crystal	space group	case	method	remark	result
orthorhombic Sr3SiO	Imma	antimony-for-silicon substitution, 1-in-8 replacement	HSE06 hybrid DFT	doubtful	net spin moment of the cell 1 μB
tetragonal lithium thallium fluoride LiTl4F5	I4/m	oxygen-for-fluorine substitution (2-fold site), 1-in-15 replacement	r2SCAN meta-GGA	doubtful	net spin moment of the cell 1 μB; largest spin moment on one atom 0.312 μB
triclinic Cd4Hg2S3Te3	P1	neutral tellurium antisite on the cadmium site (site 2 of 4), supercell of 24 atoms	r2SCAN meta-GGA	doubtful	net spin moment of the cell 0.110 μB; largest spin moment on one atom 0.029 μB
BaIrSbO6	P312	neutral O vacancy, 27-atom cell	DFT (PBEsol)	-	net spin moment of the cell 4 μB; largest spin moment on one atom 0.827 μB
hexagonal Ag2CO3	P-6	indium-for-carbon substitution (site 3 of 3), 1-in-6 replacement	DFT-LDA	-	net spin moment of the cell 1.001 μB; largest spin moment on one atom 0.058 μB
orthorhombic francium magnesium sulfide Fr2MgS2	Ibam	neutral francium vacancy defect, supercell of 30 atoms	r2SCAN0	doubtful: the run may have ended in a false, metastable or unconverged electronic or spin state	net spin moment of the cell 0.500 μB; largest spin moment on one atom 0.140 μB
cubic intermetallic HfCo4Ag	F-43m	rhodium-for-cobalt substitution, 1-in-16 replacement	HISS	doubtful	net spin moment of the cell 26.4 μB
monoclinic silver chromium titanium sulfide AgCrTiS4	P2/m	neutral chromium antisite on the titanium site, supercell of 28 atoms	r2SCAN meta-GGA	-	net spin moment of the cell 14.02 μB; largest spin moment on one atom 2.810 μB